Simulation summary

a regular Ga-O bond near the interface of amorphous Al2O3 on amorphous InGa3Zn2O8, 1.3 Å into the amorphous Al2O3 from interface 1, total charge 0, reaction: among the atoms of Ga-O + H2, a step that breaks H-H and forms O-H and Al-H by RPBE (remark: one path at one site in one model; a more direct path may be much lower; a higher saddle may be missing; not checked against measurements) -> ΔE_TS vs. neutral site + H2(g) 2.97 eV
host Al-O bond close to the interface of an amorphous HfO2 film on amorphous Al2O3, 0.3 Å into the amorphous Al2O3 from interface 2, total charge 0, reaction: among the atoms of Al-O + H2, a step that breaks H-H and forms Hf-H, Hf-H and O-H by r2SCAN+rVV10 (remark: one path at one site in one model; a more direct path may be much lower; not checked against measurements) -> ΔE_TS vs. neutral site + H2(g) 1.88 eV
a-SiO2/a-InGaZnO4 interface with a nearby oxygen vacancy, 3.1 Å into the amorphous InGaZnO4 from interface 2, total charge 0, reaction: the O vacancy + H2 → 2 H on its cations by RPBE (remark: one path at one site in one model; an end point may not be fully relaxed; more than one step, with one saddle converged; not checked against measurements) -> ΔE_TS vs. neutral site + H2(g) 1.71 eV
oxygen vacancy near the Al2O3/Ge(001) interface, 0.4 Å into the amorphous Al2O3 from interface 1, the upper (001) face of Ge against Al2O3, total charge 0, reaction: among the atoms of the O vacancy + H2, a step that breaks Ge-H, Ge-H and Al-O and forms Ge-H, Ge-H, Ge-O, O-Al, Al-O and Al-H by HISS (remark: one path at one site in one model; a more direct path may be much lower; not checked against measurements) -> ΔE_TS vs. neutral site + H2(g) 1.95 eV
O vacancy in the near-interface region of amorphous Al2O3 on (001)-oriented bixbyite In2O3, 7.3 Å into the bixbyite In2O3 from interface 1, total charge 0, reaction: the O vacancy + H2 → 2 H on its cations by HSE06 (remark: one path at one site in one model; an end point may not be fully relaxed; may include a change elsewhere in the stack; not checked against measurements) -> ΔE_TS vs. neutral site + H2(g) 1.96 eV, final-state energy relative to the isolated neutral site and gas-phase H2 0.53 eV